Simulation summary

1. addition MoO$_{2}$Br$_{2}$(g) + Si$_{2}$H$_{6}$(g) → MoO(SiH$_{3}$O)(SiH$_{3}$)Br$_{2}$(g): ωB97X-D3(BJ) ΔS‡(298 K, 1 bar) relative to separated reactants on the singlet surface -181.3 J/(mol K), ZPVE term in the enthalpy barrier for the singlet channel with respect to infinitely separated reactants 7.7 kJ mol⁻¹
2. gas-phase reaction Hf(CH3O)3Cp + Si(OH)(NH2)3 → Hf(OSi(NH2)3)(CH3O)3 + CpH, second reactant: a molecular model of a silanol on nitride; surface modeled: silicon nitride: ωB97X-D3(BJ) (remark: another of the model's groups binds in the highest saddle, which may lie too low) ΔS‡(298 K, 1 bar) relative to separated reactants on the singlet surface -218.5 J/(mol K), ZPVE term in the enthalpy barrier for the singlet channel with respect to infinitely separated reactants -7.8 kJ mol⁻¹
3. gas-phase reaction between Pt(CH$_{3}$)$_{2}$(CO)$_{2}$ and atomic H yielding Pt(CH$_{2}$)(CH$_{3}$)(CO)$_{2}$ and H$_{2}$ by abstraction: ωB97X-D3(BJ) Δ‡S at 298 K and 1 bar (doublet PES, referenced to separated reactants) -94.0 J/(mol K), zero-point energy correction to the activation enthalpy from separated reactants (doublet pathway) -5.8 kJ mol⁻¹
4. protonolysis reaction NbCl$_{5}$ + (CH$_{3}$)$_{3}$CNH$_{2}$ → Nb((CH$_{3}$)$_{3}$CNH)Cl$_{4}$ + HCl in the gas phase: ωB97X-D3(BJ) ΔS‡(298 K, 1 bar) relative to separated reactants on the singlet surface -175.4 J/(mol K), ZPVE term in the enthalpy barrier for the singlet channel with respect to infinitely separated reactants -9.5 kJ mol⁻¹
5. the gas-phase protolysis NbF5 + HN(CH3)2 → Nb(N(CH3)2)F4 + HF: ωB97X-D3(BJ) ΔS‡(298 K, 1 bar) relative to separated reactants on the singlet surface -151.4 J/(mol K), ZPVE term in the enthalpy barrier for the singlet channel with respect to infinitely separated reactants -2.6 kJ mol⁻¹
6. gas-phase oxidative-addition pathway from MoCl$_{4}$ + H$_{2}$O to MoH(OH)Cl$_{4}$: ωB97X-D3(BJ) entropy of activation along the spin-triplet route from free reactants at 298 K (1 bar standard state) -141.3 J/(mol K), zero-point energy contribution to the activation enthalpy relative to the separated reactants on the triplet pathway -1.9 kJ mol⁻¹
7. gas-phase oxidative-addition pathway from Co(CH$_{2}$CHCH$_{2}$)(CO)$_{2}$ + HCl to CoH(CH$_{2}$CHCH$_{2}$)Cl(CO)$_{2}$: ωB97X-D3(BJ) ΔS‡(298 K, 1 bar) relative to separated reactants on the singlet surface -144.8 J/(mol K), ZPVE term in the enthalpy barrier for the singlet channel with respect to infinitely separated reactants 2.0 kJ mol⁻¹
8. the gas-phase abstraction Ru(PhEt)(chd) + CH3 → Ru(cyclo[CH2CHCHCHCHCH])(PhEt) + CH4, PhEt: ethylbenzene, chd: 1,3-cyclohexadiene: ωB97X-D3(BJ) Δ‡S at 298 K and 1 bar (doublet PES, referenced to separated reactants) -150.3 J/(mol K), zero-point energy correction to the activation enthalpy from separated reactants (doublet pathway) -2.1 kJ mol⁻¹
9. gas-phase protolysis CoCp2 + HCl → CoCpCl + CpH: ωB97X-D3(BJ) Δ‡S at 298 K and 1 bar (doublet PES, referenced to separated reactants) -143.3 J/(mol K), zero-point energy correction to the activation enthalpy from separated reactants (doublet pathway) 16.4 kJ mol⁻¹
10. gas-phase reaction between Zn(C$_{2}$H$_{5}$)$_{2}$ and atomic H yielding Zn(CH$_{3}$CH)(C$_{2}$H$_{5}$) and H$_{2}$ by abstraction: ωB97X-D3(BJ) Δ‡S at 298 K and 1 bar (doublet PES, referenced to separated reactants) -89.5 J/(mol K), zero-point energy correction to the activation enthalpy from separated reactants (doublet pathway) -6.1 kJ mol⁻¹
11. MoF$_{6}$ + Si$_{2}$H$_{6}$ → Mo(SiH$_{3}$)F$_{5}$ + SiH$_{3}$F (silylation, gas phase): ωB97X-D3(BJ) ΔS‡(298 K, 1 bar) relative to separated reactants on the singlet surface -166.4 J/(mol K), ZPVE term in the enthalpy barrier for the singlet channel with respect to infinitely separated reactants 11.8 kJ mol⁻¹
12. gas-phase abstraction Co(acac)2 + H → Co(CH3C(O)CHC(CH2)O)(acac) + H2, acac: acetylacetonate: ωB97X-D3(BJ) activation entropy at 298 K and 1 bar (from separated reactants, quintet path) -87.2 J/(mol K), zero-point contribution to the activation enthalpy (from separated reactants, quintet path) -6.5 kJ/mol
13. TaCl$_{5}$ + SiH$_{2}$Cl$_{2}$ → TaHCl$_{4}$ + SiHCl$_{3}$ (gas-phase ligand exchange): ωB97X-D3(BJ) ΔS‡(298 K, 1 bar) relative to separated reactants on the singlet surface -174.3 J/(mol K), ZPVE term in the enthalpy barrier for the singlet channel with respect to infinitely separated reactants 4.7 kJ mol⁻¹
14. gas-phase oxidative-addition pathway from Ru(CO)$_{4}$ + SiH$_{2}$Cl$_{2}$ to Ru(SiH$_{2}$Cl)Cl(CO)$_{4}$: ωB97X-D3(BJ) ΔS‡(298 K, 1 bar) relative to separated reactants on the singlet surface -180.3 J/(mol K), ZPVE term in the enthalpy barrier for the singlet channel with respect to infinitely separated reactants 3.2 kJ mol⁻¹
15. the gas-phase abstraction Rh(C2H4)2(acac) + OH → Rh(CH3C(O)CHC(CH2)O)(C2H4)2 + H2O, acac: acetylacetonate: ωB97X-D3(BJ) Δ‡S at 298 K and 1 bar (doublet PES, referenced to separated reactants) -126.0 J/(mol K), zero-point energy correction to the activation enthalpy from separated reactants (doublet pathway) -6.0 kJ mol⁻¹
16. the gas-phase abstraction Nb(CH3)3Cl2 + H → Nb(CH3)3Cl + HCl: ωB97X-D3(BJ) Δ‡S at 298 K and 1 bar (doublet PES, referenced to separated reactants) -82.2 J/(mol K), zero-point energy correction to the activation enthalpy from separated reactants (doublet pathway) 2.8 kJ mol⁻¹